DFT results

At the DFT-HSE06 level, SrPbCu4O4 (space group I-4m2) shows a formation energy of -1.03 eV/atom.

At the DFT-PBEsol level, HfTi2GeO8 (space group Immm) shows a formation energy of -2.83 eV/atom.

At the TM level, Ga2SiSe (space group I-42d) (remark: doubtful: the cell isn't fully relaxed) shows a formation energy of -0.20 eV/atom.

At the DFT-HSE06 level, La2Ni2GeP (space group P-6m2) shows a formation energy of -1.03 eV/atom.

At the DFT-HSE06 level, stannite Ag2ZnGeS4 shows a formation energy of -0.47 eV/atom. In the lab, Ag2ZnGeS4 (phase not stated) shows a formation enthalpy of -449.2 kJ/mol (298 K).

According to DFT-r2SCAN, Ga4AlNSb4 (space group R3m) has a formation energy of 0.01 eV/atom.

At the MACE-MPA-0 (machine-learned potential) level, Li2AuInCl6 (space group R3) shows a formation energy of -1.26 eV/atom.

At the DFT-r2SCAN level, BaCuSi (space group P-6m2) shows a formation energy of -0.31 eV/atom.